When a surface Hf atom (bonded to 6 O, and to O of the adsorbate; 1.6 Å below the adsorbate-free surface's top heavy atom) beside reacted acetic acid (split into C2H3O2 (on Hf) and H (on N)) on aminated m-HfO2(001) (3.8 μ-NH2 nm⁻², 3.8 μ-OH nm⁻²) (coverage 0.95 per nm²) is calculated with PBEsol ΔSCF on r2SCAN+rVV10 geometries (remark: its lab check passed, but had no case like this; the surface is metastable, as it has a lower form; its calibration, in a metal, may not carry over; other products may be lower; less sure for a transition metal in a compound), the Hf 4f7/2 XPS peak position on a binding-energy scale zeroed at the adsorbate-free surface's vacuum level and calibrated with one measured line is 20.56 eV.